When an O atom (neighbours Zn at 1.90 Å (which has 3 O), In at 2.10 Å (5 O), In at 2.10 Å (6 O)) in low-density amorphous InGaZnO4 (4.75 g/cm³) (defect-free, quenched sample 6, 1 eV broadening, energy scale calibrated to ZnO's measured peak) is calculated with LAK with a full core hole on r2SCAN geometries (remark: not checked against measurements; a learned potential made the glass), the O K-edge σ_abs at peak 1 of 3 is 1.37 Mb, the σ_abs at O K-edge peak 2 of 3 is 0.54 Mb and the oxygen K-edge X-ray absorption cross section at peak 3 of 3 is 0.50 Mb. We ran binary-encounter-Bethe (BEB) theory on G0W0 levels//ωB97X-D3(BJ) on gaseous Ga(NMe2) (name: (dimethylamido)gallium) (remark: not checked against measurements) and found that its total electron-impact ionization cross section at 70 eV is 12.2 Å², its total electron-impact ionization cross section at 100 eV is 11.9 Å², its total electron-impact ionization cross section at 200 eV is 9.53 Å², its total electron-impact ionization cross section at 500 eV is 5.79 Å² and its total electron-impact ionization cross section at 1000 eV is 3.61 Å². When a Zn atom (bonded to 4 O; 3.35 Å from the defect) at interstitial H (charge -1; as a hydroxyl; nearest metals Zn at 2.3 Å, Zn at 2.7 Å, Zn at 2.7 Å, Ga at 2.8 Å and In at 2.8 Å) in a-InGaZnO (In:Ga:Zn = 1:1:4) is calculated with r2SCAN meta-GGA (remark: not checked against measurements; a learned potential made the glass; metals trap two of the electrons, and in HSE06 such forms are almost never as stable as charge +1; includes a lasting rearrangement of the glass; without the cell's charged background, about 0.2 eV higher per unit of positive charge; with the core hole its sign may differ), the initial-state ΔBE(Zn 1s) vs. the Zn mean in the defect-free film is 0.58 eV and the initial-state chemical shift of the Zn 1s XPS binding energy from the same atom's defect-free value is 0.57 eV. We ran ωB97X-D3(BJ) on gaseous ScCl3(NMe3)⁻ (doublet, anion of: trichloro(trimethylamine)scandium) and found that its ZPVE is 3.436 eV. When an O atom (bonded to 1 In, 1 Ga and 1 Zn; 3.40 Å from the defect) at an O vacancy holding one H (charge +1; as H on metal; the missing O was bonded to 2 In and 2 Ga; nearest metals Ga at 1.9 Å, In at 2.3 Å, Ga at 2.5 Å, In at 2.8 Å and Ga at 3.6 Å) in a-InGaZnO (In:Ga:Zn = 2:3:1) is calculated with r2SCAN meta-GGA (remark: not checked against measurements; a learned potential made the glass; without the cell's charged background, about 0.2 eV higher per unit of positive charge; with the core hole its sign may differ), the initial-state ΔBE(O 1s) vs. the O mean in the defect-free film is -0.27 eV and the initial-state chemical shift of the O 1s XPS binding energy from the same atom's defect-free value is 0.15 eV. We ran vdW-DF2 on SiH2(NEt2)2 adsorbed on bare TiN(111), ending in Ti (coverage 0.68 per nm², reacted: split into SiC8H20N2 (on Ti) and 2 × H (on Ti), 2 Si-H and 1 C-H bonds opened and 1 Si-H bond formed) (remark: the same calculation in r2SCAN+rVV10 missed its lab check; other products may be lower) and found that its E_ads for reactive adsorption from the gas phase (negative if exothermic) is -4.67 eV. We ran harmonic transition-state theory on r2SCAN+rVV10//rev-vdW-DF2 on Hf(NH)F4* → Hf(NH)F3* + F* on Hf/N-terminated HfN(100) (remark: the same calculation in rev-vdW-DF2 missed its lab check on barriers) and found that its log10 k_fwd (s⁻¹) at 200 °C is -1.9, its log10 k_fwd (s⁻¹) at 300 °C is 0.7, its log10 k_fwd (s⁻¹) at 400 °C is 2.5 and its log10 kb (s⁻¹ per site, unit coverages) at 300 °C is 4.9. We ran rev-vdW-DF2 on Pd substituting for one Co atom at a depth of 0.1 Å in Co/Si-terminated CoSi(100) (remark: this method missed its lab check on pure metals; the clean slab may be magnetic) and found that its Pd_Co defect formation energy (μ_Pd from solid Pd, μ_Co from ferromagnetic bulk Co) is -0.57 eV.